half-Heusler ScPtSn, (1 1 0) face, 11.2 Å thick layer / PBEsol+SOC / work function 3.98 eV
Zr4Si4Te2SeS (I4mm) / optB88-vdW (remark: doubtful: it includes the strain energy of another functional's geometry) / energy of mixing from Zr2Si2TeSe and Zr2Si2TeS in the P4mm structure 2.397 meV/atom
AuZn4Ga (P4/mmm) / r2SCAN meta-GGA / density of states within about 0.4 eV of the Fermi level 0.226 states/eV per atom
Ca$_{2}$Pd$_{2}$Cu intermetallic (Immm), (1 0 0) face, 4.2 Å thick layer / r2SCAN meta-GGA / work function 3.27 eV